Computed values

Formula; Space group; Method; Result
Al2ZnTe2Se2; C2, No. 5; DFT (r2SCAN); "CBM shift per unit temperature at room temperature excluding lattice expansion -0.20 meV/K; fixed-lattice zero-point renormalisation of the conduction band edge -32 meV; CBM renormalization at room temperature without thermal expansion -75 meV"
YVO4 (yttrium vanadate); I41/amd, No. 141; DFT (r2SCAN); "temperature derivative of the valence band maximum energy at room temperature without thermal expansion 0.43 meV/K; zero-point renormalization of the valence band maximum at fixed lattice parameters 300 meV; phonon-induced shift of the valence band top at room temperature in a fixed cell 375 meV"
MgGeP2 (magnesium germanium diphosphide); I-42d, No. 122; DFT (r2SCAN); "temperature derivative of the valence band maximum energy at room temperature without thermal expansion 0.17 meV/K; zero-point renormalization of the valence band maximum at fixed lattice parameters 35 meV; phonon-induced shift of the valence band top at room temperature in a fixed cell 68 meV"
fischesserite AuAg3Se2; -; DFT (r2SCAN); "temperature derivative of the valence band maximum energy at room temperature without thermal expansion 0.09 meV/K; zero-point renormalization of the valence band maximum at fixed lattice parameters 18 meV; phonon-induced shift of the valence band top at room temperature in a fixed cell 37 meV"
hexagonal Li2O2; P63/mmc; DFT (r2SCAN); "temperature derivative of the valence band maximum energy at room temperature without thermal expansion 0.22 meV/K; zero-point renormalization of the valence band maximum at fixed lattice parameters 414 meV; phonon-induced shift of the valence band top at room temperature in a fixed cell 435 meV"
Ga8As7P; F-43m; DFT (r2SCAN); "CBM shift per unit temperature at room temperature excluding lattice expansion -0.12 meV/K; fixed-lattice zero-point renormalisation of the conduction band edge -16 meV; CBM renormalization at room temperature without thermal expansion -44 meV"
cubic perovskite RbMgF3; Pm-3m; DFT (r2SCAN); "CBM shift per unit temperature at room temperature excluding lattice expansion -0.54 meV/K; fixed-lattice zero-point renormalisation of the conduction band edge -231 meV; CBM renormalization at room temperature without thermal expansion -320 meV"
BaSiP2O8; C2/m, No. 12; DFT (r2SCAN); "temperature derivative of the valence band maximum energy at room temperature without thermal expansion 0.42 meV/K; zero-point renormalization of the valence band maximum at fixed lattice parameters 380 meV; phonon-induced shift of the valence band top at room temperature in a fixed cell 453 meV"
diamond-cubic Ge; Fd-3m; DFT (r2SCAN); "CBM shift per unit temperature at room temperature excluding lattice expansion -0.07 meV/K; fixed-lattice zero-point renormalisation of the conduction band edge -7 meV; CBM renormalization at room temperature without thermal expansion -24 meV"
LaVO4; P4/nbm; DFT (r2SCAN); "temperature derivative of the valence band maximum energy at room temperature without thermal expansion 0.60 meV/K; zero-point renormalization of the valence band maximum at fixed lattice parameters 296 meV; phonon-induced shift of the valence band top at room temperature in a fixed cell 403 meV"
SnPb7Te8; Fm-3m, No. 225; DFT (r2SCAN); "temperature derivative of the valence band maximum energy at room temperature without thermal expansion -0.08 meV/K; zero-point renormalization of the valence band maximum at fixed lattice parameters 7 meV; phonon-induced shift of the valence band top at room temperature in a fixed cell -15 meV"
chalcopyrite cadmium silicon diarsenide; -; DFT (r2SCAN); "temperature derivative of the valence band maximum energy at room temperature without thermal expansion 0.08 meV/K; zero-point renormalization of the valence band maximum at fixed lattice parameters 18 meV; phonon-induced shift of the valence band top at room temperature in a fixed cell 32 meV"